[B3LYP-D4/C-PCM with 12 explicit outer waters] [Pb(NH3)(OH)(H2O)2]+ in water, seesaw, singlet: mean Pb–N(ammine) distance = 2.484 Å, average Pb–O distance to the hydroxo ligands = 2.274 Å, Pb–water bond distance (avg.) = 2.646 Å, number of solute–H···OH₂ hydrogen bonds to the outer waters = 5, total number of HBs accepted from the outer solvating waters = 4